[r²SCAN] Sr5Au2Bi (space group I4/mcm): Vzz at the Au nucleus = -11.1 ×10²¹ V/m², Au-site field-gradient asymmetry parameter = 0.19, Au NQCC (absolute value) = 146 MHz, maximum gold nuclear quadrupole resonance (NQR) frequency = 73.6 MHz
[r²SCAN] Ru2Ir (space group C2/m, no. 12): Vzz at the Ir nucleus = -1.22 ×10²¹ V/m², Ir-site field-gradient asymmetry parameter = 0.13, Ir NQCC (absolute value) = 24.1 MHz, maximum iridium nuclear quadrupole resonance (NQR) frequency = 12.1 MHz
[r2SCAN+rVV10] CsCuHgSe2 (space group Cmme, no. 67): Vzz at the Hg nucleus = 3.00 ×10²¹ V/m², Hg-site field-gradient asymmetry parameter = 0.77, Hg NQCC (absolute value) = 28.1 MHz, maximum mercury nuclear quadrupole resonance (NQR) frequency = 15.4 MHz
[r²SCAN] Sr4NiAu (space group C2/c, no. 15): Vzz at the Au nucleus = 8.34 ×10²¹ V/m², Au-site field-gradient asymmetry parameter = 0.12
[r²SCAN] Th2OsInPb (space group P21/m, no. 11): Vzz at the Os nucleus = -38.5 ×10²¹ V/m², Os-site field-gradient asymmetry parameter = 0.65, Os NQCC (absolute value) = 800 MHz, maximum osmium nuclear quadrupole resonance (NQR) frequency = 428 MHz
[r2SCAN+rVV10] BaAu2SnSe4 (space group I222): Vzz at the Au nucleus = -40.2 ×10²¹ V/m², Au-site field-gradient asymmetry parameter = 0.08
[r²SCAN] Y5IrS4 (space group I4/mmm, no. 139): Vzz at the Ir nucleus = 13.5 ×10²¹ V/m², Ir-site field-gradient asymmetry parameter = 0.00, Ir NQCC (absolute value) = 267 MHz, maximum iridium nuclear quadrupole resonance (NQR) frequency = 133 MHz
[r²SCAN] La4PdZn (space group P4/mcc, no. 124): Vzz at the La nucleus = 10.6 ×10²¹ V/m², La-site field-gradient asymmetry parameter = 0.78, La NQCC (absolute value) = 52.9 MHz, maximum lanthanum nuclear quadrupole resonance (NQR) frequency = 10.6 MHz
[r²SCAN] V4Ir2CN (space group P-3m1): Vzz at the Ir nucleus = -15.0 ×10²¹ V/m², Ir-site field-gradient asymmetry parameter = 0.00, Ir NQCC (absolute value) = 295 MHz, maximum iridium nuclear quadrupole resonance (NQR) frequency = 148 MHz
[r2SCAN+rVV10] Ag2Hg2I3 (space group C2/m, no. 12): Vzz at the Hg nucleus = 15.8 ×10²¹ V/m², Hg-site field-gradient asymmetry parameter = 0.09, Hg NQCC (absolute value) = 148 MHz, maximum mercury nuclear quadrupole resonance (NQR) frequency = 74.2 MHz
[r²SCAN] Y2IrCu3Ge4 (space group P-4m2, no. 115): Vzz at the Ir nucleus = -17.4 ×10²¹ V/m², Ir-site field-gradient asymmetry parameter = 0.00, Ir NQCC (absolute value) = 344 MHz, maximum iridium nuclear quadrupole resonance (NQR) frequency = 172 MHz
[r²SCAN] Ca2AuZn3Ge4 (space group P-4m2, no. 115): Vzz at the Au nucleus = -8.12 ×10²¹ V/m², Au-site field-gradient asymmetry parameter = 0.00
[r2SCAN+rVV10] MnIrTe4 (space group P2/m): Vzz at the Ir nucleus = 7.24 ×10²¹ V/m², Ir-site field-gradient asymmetry parameter = 0.98
[r²SCAN] RbHg2 (space group Imma, no. 74): Vzz at the Hg nucleus = 5.76 ×10²¹ V/m², Hg-site field-gradient asymmetry parameter = 0.25
[r2SCAN+rVV10] MgHgSn2P4 (space group I-4, no. 82): Vzz at the Hg nucleus = 3.26 ×10²¹ V/m², Hg-site field-gradient asymmetry parameter = 0.00
[r2SCAN+rVV10] Cs2IrI2Br4 (space group I4/mmm): Vzz at the Ir nucleus = 13.9 ×10²¹ V/m², Ir-site field-gradient asymmetry parameter = 0.00
[r²SCAN] Y2IrGe (space group P21/m): Vzz at the Ir nucleus = 36.3 ×10²¹ V/m², Ir-site field-gradient asymmetry parameter = 0.51, Ir NQCC (absolute value) = 715 MHz, maximum iridium nuclear quadrupole resonance (NQR) frequency = 373 MHz, Ge-site field-gradient asymmetry parameter = 0.36
[r2SCAN+rVV10] BaAu2GeSe4 (space group I222, no. 23): Vzz at the Au nucleus = -39.3 ×10²¹ V/m², Au-site field-gradient asymmetry parameter = 0.08
[r²SCAN] TaIrSi (space group Pnma, no. 62): Vzz at the Ir nucleus = -4.83 ×10²¹ V/m², Ir-site field-gradient asymmetry parameter = 0.97
[r²SCAN] ZrTiCo2Ir2Zn2 (space group P-4m2): Vzz at the Co nucleus = 0.68 ×10²¹ V/m², Co-site field-gradient asymmetry parameter = 0.06
[r²SCAN] Mg2PtGa8 (space group P4/mmm, no. 123): Vzz at the Pt nucleus = 5.03 ×10²¹ V/m², Pt-site field-gradient asymmetry parameter = 0.00
[r²SCAN] Sc4OsCl4 (space group C2/c): Vzz at the Os nucleus = 14.1 ×10²¹ V/m², Os-site field-gradient asymmetry parameter = 0.03, Os NQCC (absolute value) = 292 MHz, maximum osmium nuclear quadrupole resonance (NQR) frequency = 146 MHz
[r²SCAN] Ag3Au2In (space group C2/c): Vzz at the Au nucleus = -16.1 ×10²¹ V/m², Au-site field-gradient asymmetry parameter = 0.35, Au NQCC (absolute value) = 213 MHz, maximum gold nuclear quadrupole resonance (NQR) frequency = 109 MHz
[r²SCAN] PtAg5 (space group Cm): Vzz at the Pt nucleus = -8.07 ×10²¹ V/m², Pt-site field-gradient asymmetry parameter = 0.30